DFT results

Task: estimate the DFT-LDA result for Fe$_{2}$Ni$_{9}$Ge in #123.
Answer: computed energy band gap 0.00 eV

Q: What does DD-RSH-CAM give for Co$_{2}$BiAsS$_{2}$ in #4?
A: The computed energy band gap is 1.29 eV.

Q: What does GW (G0W0@HSE06) give for CaSnC$_{2}$O$_{6}$ in #148 (+3% (0001) biaxial strain, out-of-plane dimension fixed)?
A: The computed energy band gap is 6.04 eV.

Q: What does HSE06 hybrid DFT give for K$_{2}$CuCoH$_{6}$ in #164?
A: The computed energy band gap is 2.74 eV.